Simulation summary

1. Pt₂AuCu (R3̄m), (101̄0) slab, 8.0 Å thick film: EAM (force field) surface energy γ 1.9 J/m^2
2. Ge₂C (I4₁/amd): HISS DOS near E_F (about ±0.2 eV) 0.040 states/eV per atom
3. Mg3La3Ir2Au (P-62m): HSE06 computed band gap E_g 0.0 eV
4. Sr₂Ti₃O₈ (C2/m): r2SCAN a-axis lattice constant 11.72 Å, lattice parameter b 6.138 Å, unit cell dimension c 5.120 Å
5. Ba₂Sc₂Sb₂P (I4/mmm), (1 0 0) slab, 9.8 Å thick film: r2SCAN surface energy γ 0.6 J/m^2
6. TiMoNi₄Si₉ (Cm), neutral Ni self-interstitial (Niᵢ), 45-atom simulation cell: LDA DOS near E_F (about ±0.4 eV) 0.387 states/eV per atom
7. CaOF (C2/m), Cl dopant on an O site (Cl_O), 1/8 substitution: rMS-RPBEl (remark: doubtful: it includes the strain energy of another functional's geometry) ΔE_sub 1.6 eV
8. ordered KI₀.₂₅Cl₀.₇₅ (Pm3̄m): PBEsol density ρ 2.355 g/cc, mean nearest-neighbour distance 3.250 Å, a-axis lattice constant 6.501 Å, average distance between Cl and its 6 nearest neighbours 3.250 Å, average distance between I and its 6 nearest neighbours 3.250 Å
9. CaPt4Au8 (C2/m), neutral Au interstitial, 26-atom cell: r2SCAN DOS near E_F (about ±0.4 eV) 0.402 states/eV per atom
10. NbMnAs (P-62m), (10-10) surface, 22.3 Å film: PBEsol (remark: not the ground state; doubtful) vacuum work function 4.0 eV
11. rhombohedral KNbO₃, Ni dopant on a Nb site (Ni_Nb), 11.1% Ni substitution: r2SCAN (remark: doubtful) net magnetic moment of the simulation cell (spin only) 0.999 Bohr magnetons
12. ordered In₀.₅Ga₀.₃₇₅Al₀.₁₂₅As (Pm), neutral As vacancy defect (Vac_As) (site 7 of 8), 32-atom simulation cell: r2SCAN average outward displacement of the defect's nearest neighbors -0.232 Å, maximum atomic displacement in the host lattice 0.579 Å
13. CaHSBr (P6₃mc), (112̄0) slab, 10.8 Å thick film: LDA ionization potential 6.3 eV
14. La2NiCuGe2 (P-6m2), (11-20) surface, 6.2 Å film: r²SCAN+rVV10 surface energy γ 1.5 J/m^2
15. Ta6W5Al (Immm), (001) surface, 13.6 Å film: HSE06 DOS near E_F (about ±0.2 eV) 0.569 states/eV per atom
16. La8Ge5Bi (I-4), Si substituting for Ge (site 1 of 2), 1 in 10: HSE06 ΔE_sub 0.4 eV
17. Sc₄AuSe₃ (P2/c): r2SCAN a-axis lattice constant 6.845 Å, lattice parameter b 7.789 Å, unit cell dimension c 6.619 Å, density ρ 6.118 g/cc, mean nearest-neighbour distance 2.730 Å, ∠(a, c) of the conventional cell 109.3 deg
18. Ca₅Ga₂N₄ (P2₁/c), Sc dopant on a Ca site (Sc_Ca) (site 3 of 3), 1/20 substitution: r2SCAN a-axis lattice constant 6.033 Å, lattice parameter b 14.15 Å, unit cell dimension c 4.833 Å, mean distance between the dopant and its 4 nearest neighbours 2.191 Å, relative variation of the volume per atom -1.357 %
19. SrZn2In (R3m), (11-20) surface, 8.8 Å film: PBEsol (remark: doubtful) DOS near E_F (about ±0.2 eV) 0.584 states/eV per atom
20. SrIrGe₂ (C2/c), Ca dopant on a Sr site (Ca_Sr), 1/8 substitution: r2SCAN a-axis lattice constant 4.512 Å, lattice parameter b 17.42 Å, unit cell dimension c 4.305 Å, mean distance between the dopant and its 15 nearest neighbours 3.347 Å, relative variation of the volume per atom -0.698 %
21. Al₃NP₂ (P4̄m2), Si dopant on a P site (Si_P) (site 3 of 3), 1/16 substitution: HISS (remark: doubtful) net magnetic moment of the simulation cell (spin only) 1 Bohr magnetons
22. Pd₄S (P4̄2₁c): LDA DOS near E_F (about ±0.4 eV) 0.646 states/eV per atom
23. InAlPSb (R3m): HISS computed largest E_g near the Fermi energy 0.504 eV, computed occupied-unoccupied gap 0.504 eV
24. LaIrGe (P6₃/mmc), (112̄0) slab, 6.4 Å thick film: PET-OMAD-S (machine-learned potential) surface energy γ 1.3 J/m^2
25. Mg₂Y₂Cu (C2/c): LDA DOS near E_F (about ±0.4 eV) 0.859 states/eV per atom
26. RaI₄ (P1̄), Te dopant on an I site (Te_I) (site 2 of 4), 1/24 substitution: HSE06 (remark: doubtful: the cells may differ in a second way, such as a distortion that only some of them made, so their differences needn't come from the stated change) computed largest E_g near the Fermi energy 1.573 eV, computed occupied-unoccupied gap 1.573 eV
27. reidite (ZrSiO₄), Au dopant on a Zr site (Au_Zr), 25% Au substitution: TASK net magnetic moment of the simulation cell (spin only) 0.997 Bohr magnetons, maximum local spin moment 0.424 Bohr magnetons
28. Cs₂TeO₂F₄ (C2/m), (0 1 0) slab, 12.5 Å thick film: HSE12s electron affinity χ 2.1 eV
29. Sr₂HfS₄ (Pbam), Te dopant on a S site (Te_S) (next to 2 Hf), 1/16 substitution: AM05 (remark: doubtful: it includes the strain energy of another functional's geometry) ΔE_sub 1.0 eV
30. ordered Cr₂In₀.₅Al₀.₅C (P6̄m2), (112̄0) slab, 5.7 Å thick film: PBEsol DOS near E_F (about ±0.2 eV) 0.827 states/eV per atom, spin polarization near the Fermi level 29.29 %, maximum local spin moment 1.901 Bohr magnetons
31. Cs3KAg2Sb2 (Pm), Hg substituting for Ag, 1 in 8: r2SCAN a-axis lattice constant 6.759 Å, lattice parameter b 6.685 Å, unit cell dimension c 7.553 Å, mean distance between the dopant and its 2 nearest neighbours 2.857 Å, relative variation of the volume per atom 0.742 %
32. Zr4PtGa (P4/mcc): PET-OMat-S (machine-learned potential) atomic volume 20 Å³/atom